Task: estimate the DFT-r2SCAN result for SrCa2Pd2Pt7 in R-3m.
Answer: CIELAB lightness 84, CIELAB a* (+ red, − green) -2, b* value 6 and C* 7

Task: estimate the DFT-r2SCAN result for HfTaNi$_6$ in P$\bar{6}$m2, No. 187.
Answer: intraband plasma frequency 3.15 eV, rms electron group velocity at E$_F$ 3.47 ×10⁵ m/s, ρλ 19.0 ×10⁻¹⁶ Ω m², ħω_p,min 2.58 eV, ħω_p (max) 4.05 eV and ρλ along the most favorable axis 9.87 ×10⁻¹⁶ Ω m²

Q: What does r2SCAN+rVV10 give for NaSrSb in P$\bar{6}$2m, No. 189?
A: The elastic shear modulus is 24.7 GPa, the Young's modulus E is 59.2 GPa, the transverse contraction ratio is 0.20, the crystallographic density D$_x$ is 4.09 g/cm^3, the incompressibility K is 32.4 GPa and the universal anisotropy factor A$_U$ is 0.09.

Q: What does r2SCAN+rVV10 give for C$_7$H$_{11}$Cl$_4$N$_2$Sb in C2/c, No. 15?
A: The B$_0$ is 15 GPa.